Compound & Case & Method & Remark & Result \\
\hline
reaction Ni(Me-amd)* → Ni(CH3NC(CH3)NCH2)* + H* on Al-terminated NiAl(100) & Me-amd: N,N'-dimethylacetamidinate & harmonic transition-state theory on RPBE//rev-vdW-DF2 & the barrier may be too low, as DFT didn't follow the whole path & decadic logarithm of the forward rate coefficient in s⁻¹ at 200 °C 7.2; decadic logarithm of the forward rate coefficient in s⁻¹ at 300 °C 8.3; decadic logarithm of the forward rate coefficient in s⁻¹ at 400 °C 9.0; common logarithm of the rate constant of the back reaction in s⁻¹ per site, at 300 °C and unit coverages 3.9 \\
the reaction IrCl(CO)3* + Si* → Ir(CO)3* + SiCl* on Si-terminated IrSi(011) (axes b < a < c) precovered with 7.6 Si per nm² & 1.57 nm² cell & harmonic transition-state theory on rev-vdW-DF2 & this method missed its lab check on clean surfaces' barriers; an adsorbed state may be short-lived; it may split as it lands; the path may rise further; only an estimate, as no saddle converged; may be too fast, as any rise to the separated fragments isn't counted & log10 of the forward rate coefficient in s⁻¹ per surface site at 200 °C, for unit coverages of the reactants 4.6; log10 of the forward rate coefficient in s⁻¹ per surface site at 300 °C, for unit coverages of the reactants 6.0; log10 of the forward rate coefficient in s⁻¹ per surface site at 400 °C, for unit coverages of the reactants 7.0 \\
the reaction MoH2Cp2* → MoHCp2* + H* on Mo(110) precovered with 4.6 H per nm² & 1.75 nm² cell & harmonic transition-state theory on RPBE//rev-vdW-DF2 & an adsorbate's ring lies on the surface, and has nearly left its metal; may be too fast, as any rise to the separated fragments isn't counted & decadic logarithm of the forward rate coefficient in s⁻¹ at 200 °C 11.8; decadic logarithm of the forward rate coefficient in s⁻¹ at 300 °C 12.0; decadic logarithm of the forward rate coefficient in s⁻¹ at 400 °C 12.2 \\
reaction SiHCl$_{3}$* → SiHCl$_{2}$* + Cl* on Si-terminated tetragonal MoSi$_{2}$(112) precovered with 2.4 (CH$_{3}$)$_{3}$CN per nm² & cell cross-section 1.65 nm^2 & harmonic transition-state theory on RPBE//rev-vdW-DF2 & the barrier may be too low, as DFT didn't follow the whole path; the reactant is unbound in this method, so this means little & decadic logarithm of the forward rate coefficient in s⁻¹ at 200 °C -14.5; decadic logarithm of the forward rate coefficient in s⁻¹ at 300 °C -9.9; decadic logarithm of the forward rate coefficient in s⁻¹ at 400 °C -6.7 \\
reaction Al(CH3CH(CH2)CH3)(MeCp)* → Al(MeCp)* + CH3CH(CH2)CH3* on Al-terminated D023-ZrAl3(110) & - & harmonic transition-state theory on optB88-vdW//rev-vdW-DF2 & the same calculation in rev-vdW-DF2 missed its lab check on barriers; the saddle has no imaginary mode on a rigid slab & decadic logarithm of the forward rate coefficient in s⁻¹ at 200 °C 10.1; decadic logarithm of the forward rate coefficient in s⁻¹ at 300 °C 10.5; decadic logarithm of the forward rate coefficient in s⁻¹ at 400 °C 10.7; common logarithm of the rate constant of the back reaction in s⁻¹ per site, at 300 °C and unit coverages 8.9 \\
reaction Al(hfac)I* → Al(hfac)* + I* on Al/Cu-terminated θ-CuAl2(101) & hfac: hexafluoroacetylacetonate & harmonic transition-state theory on optB88-vdW//rev-vdW-DF2 & the same calculation in rev-vdW-DF2 missed its lab check on barriers & decadic logarithm of the forward rate coefficient in s⁻¹ at 200 °C 8.9; decadic logarithm of the forward rate coefficient in s⁻¹ at 300 °C 9.6; decadic logarithm of the forward rate coefficient in s⁻¹ at 400 °C 10.1; common logarithm of the rate constant of the back reaction in s⁻¹ per site, at 300 °C and unit coverages 11.3 \\
elementary step *CH$_{3}$C(O)$_{2}$CHC(CH$_{3}$)O → *acac + *O over Ir(100) & acac: acetylacetonate & harmonic transition-state theory on rev-vdW-DF2 & this method missed its lab check on barriers & decadic logarithm of the forward rate coefficient in s⁻¹ at 200 °C 12.2; decadic logarithm of the forward rate coefficient in s⁻¹ at 300 °C 12.5; decadic logarithm of the forward rate coefficient in s⁻¹ at 400 °C 12.6; common logarithm of the rate constant of the back reaction in s⁻¹ per site, at 300 °C and unit coverages 8.1 \\
reaction W(CH3)* → W* + CH3* on Si-terminated tetragonal WSi2(112) precovered with 4.8 CH per nm² & cell cross-section 1.24 nm^2 & harmonic transition-state theory on RPBE//rev-vdW-DF2 & the surface itself rearranges; only an estimate, as no saddle converged & decadic logarithm of the forward rate coefficient in s⁻¹ at 200 °C -4.7; decadic logarithm of the forward rate coefficient in s⁻¹ at 300 °C -1.8; decadic logarithm of the forward rate coefficient in s⁻¹ at 400 °C 0.2 \\
the reaction Ru(cyclo[C(CH(CH3)2)CHCHC(CH2)CHCH])(chd)* → Ru(chd)* + cyclo[C(CH(CH3)2)CHCHC(CH2)CHCH]* on Ru(0001) & chd: 1,3-cyclohexadiene & harmonic transition-state theory on optB88-vdW//rev-vdW-DF2 & the same calculation in rev-vdW-DF2 missed its lab check on barriers; an adsorbate's ring lies on the surface, and has nearly left its metal & decadic logarithm of the forward rate coefficient in s⁻¹ at 200 °C 5.6; decadic logarithm of the forward rate coefficient in s⁻¹ at 300 °C 6.9; decadic logarithm of the forward rate coefficient in s⁻¹ at 400 °C 7.8 \\
Al(CH$_{3}$)$_{3}$Cl* → Al(CH$_{3}$)$_{3}$* + Cl* on Rh(100) & - & harmonic transition-state theory on rev-vdW-DF2 & this method missed its lab check on barriers; further bonds break past the saddle & decadic logarithm of the forward rate coefficient in s⁻¹ at 200 °C 9.9; decadic logarithm of the forward rate coefficient in s⁻¹ at 300 °C 10.5; decadic logarithm of the forward rate coefficient in s⁻¹ at 400 °C 10.8; common logarithm of the rate constant of the back reaction in s⁻¹ per site, at 300 °C and unit coverages -0.1 \\
reaction Co(iPr-dad)2* → Co(iPr-dad)* + iPr-dad* on Co/Si-terminated CoSi(100) precovered with 2.6 CH3 per nm² & 1.56 nm² cell, iPr-dad: 1,4-diisopropyl-1,4-diazabutadiene & harmonic transition-state theory on r2SCAN+rVV10//rev-vdW-DF2 & the same calculation in rev-vdW-DF2 missed its lab check on clean surfaces' barriers; the energy of spin polarization is rev-vdW-DF2's; the program warned about an electronic state; no saddle, and the path may rise further; the slab's lower magnetic state isn't used; may be too fast, as any rise to the separated fragments isn't counted; may be off by tenths of an eV, from the treatment of spin & decadic logarithm of the forward rate coefficient in s⁻¹ at 200 °C -9.9; decadic logarithm of the forward rate coefficient in s⁻¹ at 300 °C -6.1; decadic logarithm of the forward rate coefficient in s⁻¹ at 400 °C -3.4 \\
reaction Sc(N(CH3)2)3* + H* → Sc(N(CH3)2)2* + HN(CH3)2* on Al/Sc-terminated Al3Sc(111) precovered with 10.3 H per nm² & cell cross-section 2.03 nm^2 & harmonic transition-state theory on RPBE//rev-vdW-DF2 & the surface itself rearranges; the barrier may be too low, as DFT didn't follow the whole path; DFT didn't follow the whole path; may be too fast, as any rise to the separated fragments isn't counted & log10 of the forward rate coefficient in s⁻¹ per surface site at 200 °C, for unit coverages of the reactants 2.9; log10 of the forward rate coefficient in s⁻¹ per surface site at 300 °C, for unit coverages of the reactants 4.7; log10 of the forward rate coefficient in s⁻¹ per surface site at 400 °C, for unit coverages of the reactants 6.0 \\